Computed values

* AlN, Sb$_{N}$, minimum-energy configuration at every charge state: DD-r²SCAN (remark: not checked against measurements) defect relaxation volume for q = 0 24.0 Å³, strain derivative of the formation energy in charge state 0 under tensile biaxial strain in the (001) plane -512 meV/%, formation energy change per unit tensile strain under [100] uniaxial stress, defect charge 0 -182 meV/%
* zinc-blende CdTe (F-43m), interstitial H, in its lowest form at each charge: hybrid DFT (HSE06) (remark: not checked against measurements) relaxation volume for q = +1, E$_F$ at the VBM 22.4 Å³, relaxation volume in charge state +1 with the Fermi level at the conduction band minimum 36.2 Å³, dE_f/dε_∥ ((001) biaxial strain, tension positive, charge state +1, E$_F$ = E$_{VBM}$) -39 meV/%, strain sensitivity of the defect formation energy under [110] uniaxial tensile stress, signed minimum over orientations (q = +1, Fermi level at VBM) -24 meV/%, strain coefficient of the formation energy (tension positive) for uniaxial loading along [110] with free lateral relaxation, most positive over orientations, charge +1, Fermi level at E$_V$ -15 meV/%